r2SCAN+rVV10 gives Os(0001) on Al2O3(0001) (corundum structure) an equilibrium interface separation deq of 2.42 Å. r²SCAN gives HfZr on an a-Al2O3 substrate (remark: a learned potential made the glass) a work function of the separated electrode of 3.483 eV and a rigid work of separation of 3.800 J m-2. r2SCAN+rVV10 predicts that indium disilicate (110) with a silicon diselenide (110) overlayer has an interface separation energy of 0.26 J m-2, a d_min (film–substrate) of 2.87 Å and an interface dipole potential step ΔV of -0.87 eV. r2SCAN+rVV10 with HSE06 band edges gives I41/a CaZnF4(112) on F-43m BeS(110) a VBO (film relative to the substrate) of -3.60 eV and a CBO (film relative to the substrate) of 0.15 eV. r²SCAN gives 6H-SiC (0001) contacted by tantalum trialuminide an interfacial energy γ of 1.68 J m-2. r2SCAN with hybrid band edges predicts that amorphous DyTaO4 on 4H-SiC (remark: a learned potential made the glass; 4f levels left out) has a valence band offset (hole barrier) of 2.337 eV. r2SCAN+rVV10 with HSE06 band edges gives a strontium orthovanadate (01-12)/potassium chloride (110) junction a VBO (film relative to the substrate) of -0.17 eV and a CBO (film relative to the substrate) of -1.53 eV. r2SCAN with HSE06 band edges predicts that Ru3Si on amorphous ZrO2 (remark: a learned potential made the glass; doubtful) has a Schottky barrier to the valence band of 3.496 eV. r²SCAN predicts that 4H-SiC (0001) contacted by ScNiSi has an interfacial energy γ of 1.85 J m-2. r²SCAN gives crystalline technetium on an a-HfO2 substrate (remark: a learned potential made the glass; this method failed its lab check) an eWF of 4.236 eV. r2SCAN with HSE06 band edges gives H-terminated diamond (100) contacted by hafnium monosilicide (remark: this method failed its lab check) a Schottky barrier to the conduction band of 4.67 eV and a Schottky barrier to the valence band of 0.63 eV. r2SCAN+rVV10 gives lanthanum borate (011) with a tungsten diselenide (0001) overlayer an interface separation energy of 0.40 J m-2, a d_min (film–substrate) of 3.31 Å and an interface dipole potential step ΔV of 0.17 eV. HSE06 with spin–orbit coupling gives the indium arsenide/Hg0.4375Zn0.125Mg0.4375Se heterojunction on InAs(110) (remark: this method failed a lab check: barrier for electrons) a CBO (second layer relative to the first layer) of 0.330 eV. r2SCAN+rVV10 with HSE06 band edges predicts that a bismuth indate (100)/cadmium telluride (110) junction has a VBO (film relative to the substrate) of -1.67 eV. r2SCAN+rVV10 with HSE06 band edges predicts that C2/c Pd5B2(100) on I-42d AgInSe2(101) (remark: this method failed a lab check: a barrier's change between two metals on one substrate) has a Schottky barrier to the conduction band of 0.28 eV and a Schottky barrier to the valence band of 0.61 eV. r2SCAN with HSE06 band edges predicts that germanium (100) contacted by Mo3S4 (remark: this method failed its lab check) has a Schottky barrier to the conduction band of 0.63 eV and a Schottky barrier to the valence band of 0.02 eV. r²SCAN predicts that silicon (100) contacted by Re2P has an interfacial energy γ of 1.51 J m-2. r²SCAN gives aluminum nitride (000-1) contacted by Rh3Se8 an interfacial energy γ of 2.05 J m-2. r2SCAN+rVV10 with HSE06 band edges gives a bismuth ferrite (11-20)/tricalcium tungstate (010) junction a VBO (film relative to the substrate) of 1.07 eV and a CBO (film relative to the substrate) of -0.17 eV. r²SCAN gives ScB12 on 4H-SiC(000-1) an interfacial energy γ of 1.42 J m-2. r2SCAN+rVV10 gives single-layer tungsten disulfide with a cubic zirconia (111) overlayer (remark: it rests on a soft mode; this method missed its lab check) a zero-frequency relative permittivity of the film in the normal direction of 37.4. HSE06 with r2SCAN's spin-orbit shift predicts that GaS on MgPSe3 has a calculated bandgap of the bottom layer of 3.039 eV and a calculated bandgap of the top layer of 3.297 eV. r2SCAN+rVV10 with HSE06 band edges predicts that a cadmium tin arsenide (110)/CdZnTe2 (112) [zincblende (110)] junction, fit 2 (remark: not checked against measurements) has a VBO (film relative to the substrate) of 0.16 eV and a CBO (film relative to the substrate) of -1.18 eV. r²SCAN gives ZrCr2 on InP(001) an interfacial energy γ of -0.56 J m-2. r²SCAN predicts that H-terminated diamond (111) contacted by Nb3In has an interfacial energy γ of 0.71 J m-2. r²SCAN gives crystalline Au on amorphous ZrO2 with 7 O/nm² between them (remark: a learned potential made the glass) a work function of the separated electrode of 6.596 eV and a rigid work of separation of 2.392 J m-2. a dielectric-dependent hybrid with spin–orbit coupling predicts that KTa0.75Nb0.25O3/Ba0.5Pb0.5TiO3 on SrTiO3(001) (remark: this method failed a lab check: barrier for electrons) has a CBO (second layer relative to the first layer) of 0.119 eV. r²SCAN predicts that crystalline Ru3Tl on an a-HfO2 substrate (remark: a learned potential made the glass) has a work function of the separated electrode of 4.405 eV and a rigid work of separation of 1.050 J m-2. r2SCAN+rVV10 with HSE06 band edges gives CoAl(110) on Bi2O3(010) (bismite structure) (remark: the interface didn't stay intact) a Schottky barrier to the conduction band of 1.04 eV. r²SCAN predicts that largely disordered MgPt on amorphous HfO2 (remark: a learned potential made the glass; this method failed its lab check) has an eWF of 3.936 eV. r2SCAN with HSE06 band edges gives Co3Ga on amorphous HfSiO4 (remark: a learned potential made the glass; doubtful) a Schottky barrier to the valence band of 4.50 eV. r2SCAN+rVV10 predicts that tantalum (110) with a trigonal silicon nitride (10-10) overlayer (remark: this method missed its lab check) has an out-of-plane optical permittivity ε∞,⊥ of the film of 4.07.